## a-In<sub>2</sub>O<sub>3</sub>, one He atom, at one cell's bottleneck, in a ring of 3 In and 3 O atoms, centred 1.84 Å from the nearest atom of the undisturbed glass, closest contact He to O 1.99 Å, at the transition state
r2SCAN+rVV10 results
remark: a learned potential made the glass; bonds of the glass change
Bader effective charge of helium: -0.05 e
maximum displacement magnitude among the glass matrix atoms: 0.45 angstrom
energy cost of deforming the glass: 0.40 eV

## SiC [P63mc], interstitial He at the quadruple Shockley stacking fault (4,4) on (0001), 4H polytype, Zhdanov numbers counted towards the Si face, charge 0
r2SCAN (VASP) results
Q<sub>B</sub>(He) at the energetically lowest site near mid-fault: -0.1 e
minimum He–Si separation, lowest-energy site near the fault center: 2.010 angstrom

## one additional He atom incorporated in an amorphous WN matrix, in one cell, at the most stable site, with nearby atoms N 2.33, N 2.40, N 2.44, W 2.45, N 2.48, N 2.60, N 2.63, N 2.64, W 2.93, W 2.98, W 3.07, W 3.07, W 3.12 Å away
r²SCAN results
remark: a learned potential made the glass
partial charge on helium from Bader analysis: -0.04 e
estimated partial volume per He atom: 1.3 Å3
largest single-atom displacement in the host matrix (species: N): 0.06 angstrom

## one additional He atom incorporated in an amorphous Ta<sub>4</sub>N<sub>5</sub> matrix, in one cell, at the highest saddle of the easiest endless path, with nearby atoms N 1.95, N 1.96, Ta 2.15, N 2.19, N 2.23, Ta 2.28, Ta 2.63, Ta 2.71 Å away
r²SCAN results
remark: a learned potential made the glass
partial charge on helium from Bader analysis: -0.07 e
estimated partial volume per He atom: 7.0 Å3
largest single-atom displacement in the host matrix (species: N): 0.85 angstrom

## amorphous TiSi2O6, one He atom, at one cell's lowest site, centred 2.76 Å from the nearest atom of the undisturbed glass, closest contact He to O 2.84 Å, at rest
r2SCAN+rVV10 results
remark: a learned potential made the glass; bonds of the glass change; counted from a lower form of the glass
Bader effective charge of helium: -0.01 e
maximum displacement magnitude among the glass matrix atoms: 0.73 angstrom
energy cost of deforming the glass: 0.00 eV